rev-vdW-DF2 run on H-MoTe2 monolayer on a polar monolayer of CuBiP2S6, √3×√3 on 1×1 cells, rotated by 30°, the polar layer strained to fit, as the polar layer's dipole switches from away from H-MoTe2 to toward it (remark: not checked against measurements) finished: change in the electrostatic potential step (vacuum above minus below) = 0.575 V, change in the valence band offset (H-MoTe2's edge minus the polar layer's) = -0.279 eV, change in the conduction band offset (H-MoTe2's edge minus the polar layer's) = -0.271 eV, change in the mean electrostatic potential at H-MoTe2's atoms relative to the polar layer's = 0.317 V